Relaxed structures from a DFT study of Zn at the coincidence interface of Cu(111) with Ta-terminated rock-salt TaN(111)

They can include metastable forms and reference structures, such as a clean host or a free molecule. Learned potentials proposed many of the starting structures, and made any amorphous part.

A periodic cell (Cu90N27Ta36Zn), relaxed in r2SCAN with the first 31 atoms held:
154
Lattice="8.849 2.1896 0 -6.3207 6.5687 0 -0.1344 -0.0832 24.7872" pbc="T T T"
N 7.215 2.768 20.003
N 2.068 4.055 20.027
N 5.17 4.877 20.002
N -0.067 6.263 20.035
N 3.069 7.155 19.972
N 1.239 1.227 20.11
N 4.241 1.917 20.127
N -2.952 5.534 20.111
N -0.879 3.367 20.163
Ta 1.726 5.855 21.244
Ta 2.958 0.715 21.276
Ta 5.993 1.456 21.348
Ta 3.802 3.659 21.331
Ta 0.859 2.966 21.392
Ta -4.254 4.325 21.374
Ta -1.238 5.134 21.383
Ta -6.3 6.526 21.372
Ta -2.135 2.138 21.494
Cu 2.815 2.217 23.488
Cu 1.881 4.418 23.471
Cu -4.516 6.466 23.514
Cu 0.386 6.465 23.469
Cu 2.893 6.743 23.49
Cu -1.986 6.762 23.5
Cu 0.352 1.827 23.629
Cu 7.64 2.165 23.6
Cu 5.226 2.514 23.591
Cu -0.539 4.129 23.614
Cu -2.955 4.54 23.603
Cu 4.375 4.782 23.573
Cu -2.065 2.259 23.967
Cu 3.163 3.787 0.808
Cu -0.682 5.915 0.817
Cu 1.848 5.957 0.798
Cu 3.072 8.184 0.819
Cu 1.874 1.549 0.889
Cu 4.345 1.587 0.88
Cu 0.671 3.699 0.906
Cu -3.183 5.995 0.89
Cu 4.399 6.061 0.879
Cu 0.485 8.115 0.892
Cu -0.677 1.532 1.035
Cu -1.901 3.811 1.037
Cu 5.6 3.793 1.017
Cu 0.587 5.225 2.908
Cu 3.111 5.23 2.895
Cu 1.844 7.414 2.9
Cu 0.61 0.839 2.993
Cu 3.116 0.849 2.995
Cu -0.653 3.039 3.011
Cu 1.879 3.029 2.963
Cu 4.357 3.024 2.987
Cu 6.89 3.016 3.006
Cu 5.626 5.249 3.003
Cu -4.48 5.253 2.95
Cu -1.946 5.256 3
Cu -0.7 7.396 2.958
Cu -1.948 2.304 5.026
Cu 0.6 2.302 5.046
Cu 5.628 2.286 5.038
Cu 8.175 2.286 5.016
Cu -3.221 4.509 5.039
Cu -0.673 4.506 5.029
Cu 1.85 4.497 4.996
Cu 4.354 4.493 5.016
Cu 0.586 6.673 4.994
Cu 3.102 6.681 4.987
Cu 3.112 2.297 5.079
Cu -4.47 6.683 5.071
Cu -1.948 6.686 5.079
Cu 5.609 3.756 7.045
Cu -0.676 1.548 7.051
Cu -1.945 3.778 7.056
Cu 0.6 3.777 7.076
Cu 3.084 3.763 7.118
Cu -5.738 5.924 7.107
Cu 1.844 5.944 7.085
Cu -0.665 5.963 7.117
Cu 4.34 5.953 7.064
Cu 0.586 8.103 7.062
Cu 1.843 1.568 7.161
Cu 4.378 1.567 7.165
Cu -3.214 5.948 7.155
Cu -0.647 3.007 9.031
Cu 6.852 2.977 9.015
Cu 5.615 5.253 9.028
Cu 0.542 0.748 9.171
Cu 3.114 0.842 9.238
Cu 4.301 3.087 9.182
Cu -4.453 5.163 9.219
Cu -1.861 5.242 9.174
Cu 0.61 5.216 9.203
Cu 3.084 5.234 9.205
Cu 1.823 7.367 9.192
Cu 1.789 3.016 9.254
Cu -0.67 7.442 9.259
Cu -1.964 2.26 10.848
Cu -0.428 4.21 11.248
Cu 0.434 1.956 11.288
Cu 7.758 2.189 11.26
Cu 5.369 2.562 11.291
Cu -2.831 4.52 11.263
Cu 4.472 4.845 11.281
Zn -4.404 6.536 11.283
Cu 2.945 2.306 11.355
Cu 1.989 4.493 11.387
Cu 0.491 6.524 11.391
Cu -1.884 6.795 11.366
Cu 2.998 6.795 11.382
Ta -1.944 2.356 13.316
Ta 0.207 0.162 13.475
Ta 5.998 1.517 13.538
Ta 1.019 3.072 13.534
Ta 3.904 3.706 13.526
Ta -4.09 4.546 13.485
Ta -1.142 5.263 13.514
Ta 3.099 0.875 13.57
Ta 1.819 5.951 13.676
N 5.692 3.344 14.652
N 1.449 7.804 14.721
N -0.333 1.832 14.754
N -2.397 3.972 14.753
N 3.647 5.479 14.755
N -4.496 6.197 14.828
N 2.622 2.494 14.946
N 0.4 4.629 14.908
N -1.619 6.888 14.941
Ta 2.248 4.335 15.985
Ta 0.215 6.481 15.998
Ta 7.244 2.807 16.142
Ta 5.234 4.926 16.143
Ta 3.044 7.144 16.142
Ta 1.237 1.2 16.198
Ta 4.472 2.169 16.153
Ta -0.877 3.365 16.202
Ta -2.946 5.556 16.206
N 3.106 0.869 17.184
N 1.019 3.054 17.265
N -1.101 5.266 17.26
N 3.757 3.787 17.44
N 1.731 5.869 17.499
N -0.286 7.968 17.477
N -0.029 -0.034 17.599
N -4.235 4.333 17.586
N -2.11 2.153 17.677
Ta -0.271 1.839 18.713
Ta 2.55 2.358 18.701
Ta 5.4 3.085 18.705
Ta -2.371 4.009 18.707
Ta 0.351 4.539 18.705
Ta -4.469 6.222 18.663
Ta -1.755 6.8 18.705
Ta 3.377 5.322 18.885
Ta 1.252 7.528 18.901

A periodic cell (Cu90N27Ta36Zn), relaxed in r2SCAN with the first 31 atoms held:
154
Lattice="8.849 2.1896 0 -6.3207 6.5687 0 -0.1344 -0.0832 24.7872" pbc="T T T"
N 7.215 2.768 20.003
N 2.068 4.055 20.027
N 5.17 4.877 20.002
N -0.067 6.263 20.035
N 3.069 7.155 19.972
N 1.239 1.227 20.11
N 4.241 1.917 20.127
N -2.952 5.534 20.111
N -0.879 3.367 20.163
Ta 1.726 5.855 21.244
Ta 2.958 0.715 21.276
Ta 5.993 1.456 21.348
Ta 3.802 3.659 21.331
Ta 0.859 2.966 21.392
Ta -4.254 4.325 21.374
Ta -1.238 5.134 21.383
Ta -6.3 6.526 21.372
Ta -2.135 2.138 21.494
Cu 2.815 2.217 23.488
Cu 1.881 4.418 23.471
Cu -4.516 6.466 23.514
Cu 0.386 6.465 23.469
Cu 2.893 6.743 23.49
Cu -1.986 6.762 23.5
Cu 0.352 1.827 23.629
Cu 7.64 2.165 23.6
Cu 5.226 2.514 23.591
Cu -0.539 4.129 23.614
Cu -2.955 4.54 23.603
Cu 4.375 4.782 23.573
Cu -2.065 2.259 23.967
Cu 3.162 3.789 0.809
Cu -0.683 5.918 0.817
Cu 1.848 5.958 0.798
Cu 3.071 8.185 0.819
Cu 1.873 1.551 0.889
Cu 4.343 1.589 0.882
Cu 0.67 3.7 0.905
Cu -3.183 5.997 0.89
Cu 4.399 6.064 0.879
Cu 0.484 8.117 0.893
Cu -0.678 1.534 1.037
Cu -1.903 3.813 1.038
Cu 5.599 3.795 1.019
Cu 0.586 5.228 2.906
Cu 3.111 5.234 2.896
Cu 1.843 7.417 2.9
Cu 0.609 0.841 2.994
Cu 3.113 0.854 2.997
Cu -0.656 3.042 3.011
Cu 1.878 3.032 2.964
Cu 4.355 3.029 2.991
Cu 6.889 3.018 3.009
Cu -4.48 5.257 2.95
Cu -1.948 5.261 3
Cu 5.625 5.253 3.006
Cu -0.702 7.401 2.959
Cu -1.949 2.307 5.029
Cu 0.598 2.304 5.043
Cu 5.625 2.292 5.044
Cu 8.174 2.288 5.018
Cu -3.222 4.516 5.043
Cu -0.676 4.512 5.026
Cu 1.849 4.503 4.993
Cu 4.354 4.501 5.022
Cu 0.583 6.678 4.992
Cu 3.104 6.688 4.986
Cu 3.108 2.304 5.085
Cu -4.472 6.689 5.079
Cu -1.954 6.694 5.08
Cu -0.676 1.55 7.051
Cu -1.946 3.784 7.056
Cu 0.599 3.778 7.064
Cu 3.083 3.773 7.123
Cu 5.606 3.767 7.054
Cu -5.738 5.931 7.116
Cu -0.674 5.973 7.108
Cu 1.848 5.957 7.074
Cu 4.341 5.967 7.072
Cu 0.583 8.113 7.065
Cu 1.84 1.575 7.17
Cu 4.371 1.576 7.175
Cu -3.219 5.958 7.167
Cu -0.647 3.003 9.028
Cu 6.852 2.991 9.019
Cu 5.615 5.272 9.037
Cu 0.554 0.751 9.187
Cu 4.3 3.099 9.191
Zn 0.609 5.226 9.219
Cu -1.877 5.252 9.178
Cu 3.099 5.252 9.21
Cu 1.831 7.391 9.198
Cu 3.104 0.842 9.266
Cu 1.795 3.013 9.262
Cu -4.454 5.186 9.256
Cu -0.678 7.464 9.268
Cu -1.963 2.278 10.852
Cu 0.442 1.934 11.294
Cu 7.744 2.196 11.255
Cu 5.363 2.576 11.303
Cu -0.418 4.191 11.272
Cu -2.83 4.546 11.276
Cu 4.478 4.863 11.289
Cu 2.936 2.304 11.361
Cu 2.009 4.504 11.404
Cu -4.395 6.541 11.352
Cu 0.487 6.53 11.416
Cu -1.887 6.807 11.367
Cu 2.999 6.821 11.395
Ta -1.947 2.353 13.318
Ta 0.206 0.16 13.46
Ta 5.996 1.518 13.546
Ta 1.019 3.069 13.53
Ta 3.904 3.703 13.527
Ta -4.093 4.543 13.488
Ta -1.145 5.264 13.518
Ta 3.1 0.872 13.556
Ta 1.815 5.946 13.688
N -0.334 1.828 14.749
N 5.689 3.343 14.658
N 1.452 7.805 14.72
N -2.399 3.967 14.751
N 3.645 5.474 14.761
N -4.497 6.202 14.807
N 2.623 2.491 14.943
N 0.395 4.624 14.905
N -1.622 6.888 14.943
Ta 2.242 4.33 15.98
Ta 0.213 6.477 15.996
Ta 7.246 2.806 16.142
Ta 5.235 4.928 16.147
Ta 3.057 7.156 16.14
Ta 1.238 1.198 16.187
Ta 4.47 2.167 16.16
Ta -0.878 3.362 16.2
Ta -2.952 5.557 16.193
N 3.103 0.866 17.183
N 1.018 3.049 17.263
N -1.106 5.266 17.256
N 3.753 3.789 17.436
N 1.736 5.874 17.494
N -0.283 7.966 17.476
N -0.028 -0.032 17.601
N -4.233 4.333 17.59
N -2.108 2.153 17.678
Ta -0.27 1.841 18.713
Ta 2.551 2.359 18.7
Ta 5.398 3.085 18.7
Ta -2.368 4.01 18.708
Ta 0.351 4.538 18.701
Ta -4.468 6.222 18.665
Ta -1.755 6.801 18.704
Ta 3.378 5.321 18.885
Ta 1.251 7.529 18.904

A periodic cell (Cu90N27Ta36Zn), relaxed in r2SCAN with the first 31 atoms held:
154
Lattice="8.849 2.1896 0 -6.3207 6.5687 0 -0.1344 -0.0832 24.7872" pbc="T T T"
N 7.215 2.768 20.003
N 2.068 4.055 20.027
N 5.17 4.877 20.002
N -0.067 6.263 20.035
N 3.069 7.155 19.972
N 1.239 1.227 20.11
N 4.241 1.917 20.127
N -2.952 5.534 20.111
N -0.879 3.367 20.163
Ta 1.726 5.855 21.244
Ta 2.958 0.715 21.276
Ta 5.993 1.456 21.348
Ta 3.802 3.659 21.331
Ta 0.859 2.966 21.392
Ta -4.254 4.325 21.374
Ta -1.238 5.134 21.383
Ta -6.3 6.526 21.372
Ta -2.135 2.138 21.494
Cu 2.815 2.217 23.488
Cu 1.881 4.418 23.471
Cu -4.516 6.466 23.514
Cu 0.386 6.465 23.469
Cu 2.893 6.743 23.49
Cu -1.986 6.762 23.5
Cu 0.352 1.827 23.629
Cu 7.64 2.165 23.6
Cu 5.226 2.514 23.591
Cu -0.539 4.129 23.614
Cu -2.955 4.54 23.603
Cu 4.375 4.782 23.573
Cu -2.065 2.259 23.967
Cu 3.16 3.79 0.808
Cu -0.685 5.918 0.817
Cu 1.845 5.959 0.797
Cu 3.07 8.186 0.819
Cu 1.872 1.551 0.89
Cu 4.342 1.589 0.88
Cu 0.668 3.701 0.906
Cu -3.185 5.997 0.891
Cu 4.397 6.064 0.879
Cu 0.482 8.118 0.892
Cu -0.679 1.535 1.037
Cu -1.904 3.813 1.039
Cu 5.597 3.796 1.018
Cu 0.582 5.229 2.907
Cu 3.106 5.235 2.895
Cu 1.839 7.418 2.898
Cu 0.607 0.842 2.995
Cu 3.112 0.854 2.997
Cu -0.658 3.043 3.013
Cu 1.875 3.032 2.964
Cu 4.352 3.029 2.987
Cu 6.887 3.02 3.007
Cu -4.483 5.257 2.951
Cu -1.95 5.261 3.002
Cu 5.621 5.254 3.005
Cu -0.705 7.401 2.958
Cu -1.954 2.309 5.029
Cu 0.595 2.306 5.047
Cu 5.62 2.294 5.038
Cu 8.17 2.291 5.016
Cu -3.226 4.516 5.044
Cu -0.678 4.512 5.032
Cu 1.843 4.501 4.993
Cu 4.347 4.501 5.018
Cu 0.578 6.679 4.991
Cu 3.096 6.688 4.987
Cu 3.106 2.304 5.084
Cu -4.472 6.689 5.075
Cu -1.954 6.692 5.085
Cu 5.598 3.768 7.048
Cu -0.682 1.555 7.053
Cu -1.949 3.785 7.06
Cu 0.595 3.782 7.076
Cu 3.076 3.772 7.12
Cu -5.739 5.935 7.107
Cu 1.837 5.947 7.074
Cu -0.673 5.97 7.12
Cu 4.334 5.966 7.068
Cu 0.573 8.116 7.055
Cu 1.838 1.575 7.168
Cu 4.368 1.576 7.172
Cu -3.22 5.956 7.169
Cu -0.652 3.011 9.032
Cu 6.836 3 9.018
Cu 5.605 5.271 9.032
Cu 0.551 0.762 9.187
Cu 4.292 3.093 9.187
Cu -1.867 5.25 9.182
Cu 0.599 5.212 9.204
Cu 3.086 5.238 9.208
Zn 1.818 7.379 9.215
Cu 3.096 0.844 9.265
Cu 1.784 3.024 9.258
Cu -4.447 5.186 9.259
Cu -0.692 7.454 9.267
Cu -1.977 2.288 10.852
Cu 0.426 1.946 11.293
Cu 7.723 2.21 11.279
Cu 5.343 2.587 11.307
Cu -0.43 4.207 11.251
Cu -2.843 4.555 11.273
Cu 4.465 4.873 11.287
Cu 2.92 2.307 11.358
Cu 1.991 4.508 11.391
Cu 0.479 6.522 11.409
Cu -4.403 6.55 11.354
Cu -1.892 6.81 11.365
Cu 2.995 6.827 11.413
Ta -1.947 2.353 13.318
Ta 0.208 0.163 13.467
Ta 5.996 1.518 13.544
Ta 1.018 3.071 13.529
Ta 3.902 3.704 13.524
Ta -4.092 4.542 13.492
Ta -1.143 5.263 13.513
Ta 3.101 0.874 13.555
Ta 1.815 5.946 13.687
N 5.688 3.344 14.657
N 1.451 7.804 14.718
N -0.335 1.831 14.751
N -2.397 3.968 14.751
N 3.644 5.475 14.764
N -4.493 6.202 14.81
N 2.623 2.491 14.942
N 0.395 4.625 14.906
N -1.622 6.886 14.941
Ta 2.243 4.328 15.979
Ta 0.212 6.48 15.995
Ta 7.245 2.804 16.142
Ta 5.236 4.927 16.147
Ta 3.055 7.158 16.14
Ta 1.238 1.197 16.188
Ta 4.471 2.166 16.158
Ta -0.878 3.364 16.201
Ta -2.951 5.557 16.196
N 3.104 0.867 17.183
N 1.019 3.049 17.263
N -1.105 5.268 17.257
N 3.754 3.789 17.436
N 1.736 5.873 17.493
N -0.283 7.966 17.477
N -0.029 -0.031 17.603
N -4.234 4.333 17.589
N -2.108 2.152 17.678
Ta -0.27 1.842 18.713
Ta 2.552 2.359 18.7
Ta 5.398 3.085 18.701
Ta -2.369 4.009 18.707
Ta 0.351 4.539 18.701
Ta -4.468 6.222 18.664
Ta -1.755 6.801 18.704
Ta 3.378 5.321 18.886
Ta 1.251 7.528 18.904

A periodic cell (Cu90N27Ta36Zn), relaxed in r2SCAN with the first 31 atoms held:
154
Lattice="8.849 2.1896 0 -6.3207 6.5687 0 -0.1344 -0.0832 24.7872" pbc="T T T"
N 7.215 2.768 20.003
N 2.068 4.055 20.027
N 5.17 4.877 20.002
N -0.067 6.263 20.035
N 3.069 7.155 19.972
N 1.239 1.227 20.11
N 4.241 1.917 20.127
N -2.952 5.534 20.111
N -0.879 3.367 20.163
Ta 1.726 5.855 21.244
Ta 2.958 0.715 21.276
Ta 5.993 1.456 21.348
Ta 3.802 3.659 21.331
Ta 0.859 2.966 21.392
Ta -4.254 4.325 21.374
Ta -1.238 5.134 21.383
Ta -6.3 6.526 21.372
Ta -2.135 2.138 21.494
Cu 2.815 2.217 23.488
Cu 1.881 4.418 23.471
Cu -4.516 6.466 23.514
Cu 0.386 6.465 23.469
Cu 2.893 6.743 23.49
Cu -1.986 6.762 23.5
Cu 0.352 1.827 23.629
Cu 7.64 2.165 23.6
Cu 5.226 2.514 23.591
Cu -0.539 4.129 23.614
Cu -2.955 4.54 23.603
Cu 4.375 4.782 23.573
Cu -2.065 2.259 23.967
Cu 3.161 3.783 0.808
Cu -0.685 5.911 0.816
Cu 1.845 5.952 0.797
Cu 3.07 8.179 0.819
Cu 1.872 1.545 0.89
Cu 4.341 1.583 0.881
Cu 0.668 3.692 0.904
Cu -3.186 5.991 0.891
Cu 4.397 6.058 0.88
Cu 0.482 8.11 0.89
Cu -0.68 1.526 1.034
Cu -1.905 3.806 1.038
Cu 5.598 3.789 1.018
Cu 0.582 5.217 2.904
Cu 3.107 5.224 2.896
Cu 1.839 7.406 2.898
Cu 0.606 0.831 2.993
Cu 3.11 0.843 2.998
Cu -0.658 3.03 3.01
Cu 1.875 3.022 2.963
Cu 4.352 3.018 2.989
Cu 6.886 3.008 3.005
Cu -4.484 5.247 2.952
Cu 5.621 5.243 3.005
Cu -1.951 5.25 2.999
Cu -0.706 7.39 2.956
Cu -1.954 2.293 5.025
Cu 0.594 2.291 5.044
Cu 5.621 2.277 5.04
Cu 8.169 2.274 5.015
Cu -3.228 4.503 5.041
Cu -0.68 4.497 5.023
Cu 1.844 4.488 4.992
Cu 4.348 4.487 5.021
Cu 0.578 6.662 4.987
Cu 3.097 6.674 4.987
Cu 3.104 2.29 5.084
Cu -4.478 6.676 5.08
Cu -1.957 6.678 5.08
Cu -0.682 1.53 7.045
Cu 5.601 3.748 7.049
Cu -1.952 3.767 7.049
Cu 0.594 3.764 7.066
Cu 3.076 3.757 7.122
Cu -5.745 5.912 7.118
Cu 1.841 5.935 7.075
Cu 4.335 5.95 7.07
Cu -0.674 5.951 7.107
Cu 0.578 8.086 7.056
Cu 1.834 1.559 7.174
Cu 4.366 1.558 7.172
Cu -3.226 5.942 7.164
Cu -0.659 2.982 9.014
Cu 6.847 2.953 9.004
Cu 5.609 5.25 9.03
Cu 0.543 0.725 9.19
Cu 4.291 3.08 9.185
Cu -1.875 5.235 9.16
Cu 0.609 5.209 9.172
Cu 3.084 5.232 9.205
Cu 1.818 7.354 9.197
Cu 3.097 0.827 9.268
Cu 1.78 3.006 9.257
Cu -4.455 5.166 9.255
Cu -0.681 7.43 9.256
Cu -1.981 2.219 10.838
Zn -0.412 4.169 11.222
Cu 0.442 1.901 11.301
Cu 7.74 2.165 11.257
Cu 5.343 2.542 11.294
Cu -2.826 4.521 11.267
Cu 4.481 4.849 11.283
Cu 2.922 2.288 11.359
Cu 2.019 4.498 11.386
Cu -4.387 6.516 11.354
Cu 0.484 6.505 11.391
Cu -1.892 6.787 11.367
Cu 2.998 6.804 11.388
Ta -1.937 2.364 13.307
Ta 0.212 0.161 13.46
Ta 6.003 1.517 13.54
Ta 1.026 3.072 13.538
Ta 3.908 3.703 13.524
Ta -4.086 4.547 13.484
Ta -1.143 5.273 13.544
Ta 3.103 0.872 13.556
Ta 1.82 5.949 13.677
N 5.7 3.347 14.647
N -0.332 1.828 14.75
N 3.647 5.477 14.747
N 1.455 7.804 14.717
N -2.399 3.963 14.758
N -4.496 6.202 14.812
N 2.625 2.492 14.944
N 0.41 4.629 14.921
N -1.618 6.896 14.949
Ta 2.259 4.332 15.99
Ta 0.219 6.485 16.003
Ta 7.246 2.805 16.14
Ta 5.227 4.92 16.145
Ta 3.053 7.147 16.136
Ta 1.24 1.2 16.191
Ta 4.471 2.173 16.154
Ta -0.874 3.361 16.203
Ta -2.95 5.56 16.199
N 3.107 0.87 17.184
N 1.022 3.051 17.264
N -1.104 5.266 17.256
N 3.754 3.784 17.448
N 1.736 5.873 17.499
N -0.286 7.969 17.477
N -0.027 -0.034 17.598
N -4.232 4.332 17.588
N -2.109 2.155 17.674
Ta -0.271 1.84 18.712
Ta 2.549 2.355 18.702
Ta 5.4 3.087 18.703
Ta -2.368 4.011 18.708
Ta 0.35 4.537 18.701
Ta -4.468 6.222 18.664
Ta -1.755 6.798 18.704
Ta 3.378 5.323 18.888
Ta 1.251 7.529 18.904

A periodic cell (Cu90N27Ta36Zn), relaxed in r2SCAN with the first 31 atoms held:
154
Lattice="8.849 2.1896 0 -6.3207 6.5687 0 -0.1344 -0.0832 24.7872" pbc="T T T"
N 7.215 2.768 20.003
N 2.068 4.055 20.027
N 5.17 4.877 20.002
N -0.067 6.263 20.035
N 3.069 7.155 19.972
N 1.239 1.227 20.11
N 4.241 1.917 20.127
N -2.952 5.534 20.111
N -0.879 3.367 20.163
Ta 1.726 5.855 21.244
Ta 2.958 0.715 21.276
Ta 5.993 1.456 21.348
Ta 3.802 3.659 21.331
Ta 0.859 2.966 21.392
Ta -4.254 4.325 21.374
Ta -1.238 5.134 21.383
Ta -6.3 6.526 21.372
Ta -2.135 2.138 21.494
Cu 2.815 2.217 23.488
Cu 1.881 4.418 23.471
Cu -4.516 6.466 23.514
Cu 0.386 6.465 23.469
Cu 2.893 6.743 23.49
Cu -1.986 6.762 23.5
Cu 0.352 1.827 23.629
Cu 7.64 2.165 23.6
Cu 5.226 2.514 23.591
Cu -0.539 4.129 23.614
Cu -2.955 4.54 23.603
Cu 4.375 4.782 23.573
Cu -2.065 2.259 23.967
Cu 3.163 3.787 0.808
Cu -0.682 5.916 0.816
Cu 1.848 5.957 0.797
Cu 3.072 8.184 0.819
Cu 1.874 1.549 0.889
Cu 4.344 1.587 0.881
Cu 0.671 3.698 0.904
Cu -3.182 5.995 0.89
Cu 4.4 6.062 0.878
Cu 0.485 8.115 0.893
Cu -0.677 1.532 1.036
Cu -1.901 3.811 1.037
Cu 5.6 3.793 1.018
Cu 0.587 5.226 2.905
Cu 3.112 5.231 2.894
Cu 1.844 7.414 2.9
Cu 0.61 0.838 2.995
Cu 3.115 0.849 2.996
Cu -0.654 3.039 3.011
Cu 1.879 3.028 2.962
Cu 4.357 3.024 2.988
Cu 6.891 3.015 3.008
Cu 5.627 5.249 3.003
Cu -4.48 5.253 2.95
Cu -1.946 5.257 2.999
Cu -0.701 7.398 2.959
Cu -1.947 2.304 5.028
Cu 0.6 2.302 5.045
Cu 5.626 2.288 5.042
Cu 8.174 2.284 5.02
Cu -3.22 4.511 5.039
Cu -0.672 4.509 5.025
Cu 1.851 4.499 4.99
Cu 4.355 4.496 5.016
Cu 0.583 6.675 4.991
Cu 3.103 6.683 4.986
Cu 3.11 2.297 5.08
Cu -4.471 6.682 5.077
Cu -1.952 6.688 5.082
Cu 5.608 3.761 7.05
Cu -0.674 1.546 7.052
Cu -1.941 3.781 7.052
Cu 0.602 3.779 7.066
Cu 3.085 3.766 7.11
Cu -5.738 5.923 7.117
Cu 1.843 5.949 7.075
Cu -0.669 5.966 7.113
Cu 4.344 5.961 7.063
Cu 0.583 8.105 7.066
Cu 1.842 1.564 7.163
Cu 4.372 1.569 7.172
Cu -3.216 5.948 7.168
Cu -0.644 3.009 9.022
Cu 6.851 2.986 9.018
Cu 5.62 5.269 9.027
Cu 0.55 0.742 9.188
Cu 1.79 3.008 9.23
Cu 4.301 3.091 9.184
Cu -1.86 5.247 9.179
Cu 0.605 5.223 9.182
Cu 3.097 5.249 9.175
Cu 1.824 7.374 9.196
Cu 3.105 0.834 9.261
Cu -4.452 5.179 9.256
Cu -0.672 7.448 9.263
Cu -1.956 2.279 10.847
Cu 7.749 2.198 11.25
Cu -0.433 4.206 11.247
Cu 0.44 1.942 11.289
Cu 5.364 2.574 11.299
Zn 2.01 4.502 11.331
Cu -2.838 4.553 11.272
Cu 4.495 4.866 11.278
Cu 2.936 2.288 11.351
Cu -4.398 6.544 11.35
Cu 0.487 6.532 11.397
Cu -1.883 6.801 11.364
Cu 3.001 6.825 11.396
Ta -1.95 2.348 13.316
Ta 0.203 0.155 13.46
Ta 5.997 1.514 13.542
Ta 1.012 3.061 13.535
Ta 3.905 3.7 13.518
Ta -4.094 4.538 13.491
Ta -1.146 5.259 13.516
Ta 3.099 0.867 13.555
Ta 1.809 5.942 13.703
N 5.686 3.339 14.657
N 1.446 7.81 14.726
N -0.335 1.825 14.751
N -2.398 3.964 14.752
N 3.644 5.465 14.762
N -4.5 6.2 14.809
N 2.625 2.492 14.941
N 0.399 4.622 14.91
N -1.621 6.888 14.941
Ta 2.244 4.328 15.993
Ta 0.211 6.474 15.996
Ta 7.242 2.81 16.145
Ta 5.235 4.924 16.149
Ta 3.055 7.15 16.138
Ta 1.238 1.196 16.189
Ta 4.471 2.166 16.159
Ta -0.879 3.36 16.203
Ta -2.953 5.557 16.193
N 3.103 0.866 17.182
N 1.018 3.046 17.265
N -1.108 5.265 17.257
N 3.756 3.787 17.443
N 1.734 5.873 17.497
N -0.282 7.966 17.474
N -0.028 -0.033 17.597
N -4.233 4.333 17.588
N -2.109 2.155 17.681
Ta -0.271 1.84 18.714
Ta 2.551 2.356 18.701
Ta 5.4 3.083 18.702
Ta -2.369 4.01 18.709
Ta 0.35 4.538 18.702
Ta -4.468 6.222 18.664
Ta -1.755 6.802 18.703
Ta 3.377 5.323 18.888
Ta 1.251 7.527 18.903
